formula, case, functional, ⁶⁹Ga quadrupole coupling constant [MHz], integrated spin magnetization in the atom's Voronoi volume [electrons]
monoclinic gallia, "lithium-iron pair (Li(Ga)–Fe(Ga)), charge -2, spin 5/2, on the Ga site with 6 O at a mean 2.00 Å and the Ga site with 6 O at a mean 2.00 Å, about C1 symmetry, nucleus: Ga with 4 O at 1.79 to 1.88 Å, 3.23 Å from the atom with the most spin", DD-PBE0 on HSE06 geometries, -23.5, 0.011
gallium(III) nitride, "nitrogen-scandium pair (N(i)–Sc(Ga)), charge 0, spin 1/2, about C1 symmetry, nucleus: Ga with 4 N at 1.84 to 1.93 Å, 1.84 Å from the atom with the most spin", PBEsol on HSE06 geometries, 10.0, 0.003